Task: estimate the hybrid DFT (HSE06) result for Te substituting for P in a sheet of P (1 in 48) (remark: doubtful).
Answer: WF 4.4 eV

Task: estimate the DFT-PBEsol result for Pt4Al5In (Cm).
Answer: V/N 17 Å³/atom

Q: What does LDA (VWN) give for Ba3Sr3S2Te2Se2 (P2/m)?
A: The electron band mass is 0.39 m0.

Task: estimate the hybrid DFT (HSE06) result for Rb2AuBi (Cmcm).
Answer: theoretical largest gap near EF 1.271 eV and theoretical E_LUMO − E_HOMO 1.271 eV